1. Ge5Si (P3m1), +1.5% biaxial strain in the (11-20) plane: DFT-PBEsol (remark: without LO-TO splitting) highest zone-center phonon frequency 380 cm-1